Simulation summary

Crystal  Theory  Remark  Result
AlSi in contact with a-ZrO2  DFT-r2SCAN  a learned potential made the glass  work function of the parted electrode 4.21 eV; unrelaxed work of separation 2.44 J/m²
Ti3Hf in contact with a-Al2O3  DFT-r2SCAN  a learned potential made the glass  work function of the parted electrode 3.56 eV; unrelaxed work of separation 3.96 J/m²
Al3Tc in contact with a-ZrO2  DFT-r2SCAN  a learned potential made the glass  work function of the parted electrode 4.17 eV; unrelaxed work of separation 2.13 J/m²
Pt3Ca in contact with a-ZrO2  DFT-r2SCAN  a learned potential made the glass  work function of the parted electrode 2.85 eV; unrelaxed work of separation 2.39 J/m²
IrZr in contact with a-ZrO2  DFT-r2SCAN  a learned potential made the glass  work function of the parted electrode 3.52 eV; unrelaxed work of separation 3.72 J/m²
NbSi in contact with a-HfSiO4  DFT-r2SCAN  a learned potential made the glass  work function of the parted electrode 4.32 eV; unrelaxed work of separation 0.980 J/m²
RuSc in contact with a-HfO2  DFT-r2SCAN  a learned potential made the glass  work function of the parted electrode 3.13 eV; unrelaxed work of separation 3.68 J/m²
Ru3Ir in contact with a-HfO2  DFT-r2SCAN  a learned potential made the glass  work function of the parted electrode 4.55 eV; unrelaxed work of separation 2.12 J/m²
Ba3Hf on amorphous Al2O3  DFT-r2SCAN  a learned potential made the glass  work function of the parted electrode 2.33 eV
Nb3W in contact with a-ZrO2  DFT-r2SCAN  a learned potential made the glass  work function of the parted electrode 3.91 eV; unrelaxed work of separation 3.43 J/m²
Sr in contact with a-Al2O3  DFT-r2SCAN  a learned potential made the glass  work function of the parted electrode 2.54 eV
Ba3Ti in contact with a-HfO2  DFT-r2SCAN  a learned potential made the glass  work function of the parted electrode 2.40 eV